Calculated properties

Calculations on ordered In0.75Al0.125Ga0.125Te0.875S0.125 (Cm) with rVV10 (remark: doubtful: it includes the strain energy of another functional's geometry) yield an energy of mixing from In6Ga2Te7S and In6Al2Te7S in the Amm2 structure of 0.378 meV/atom.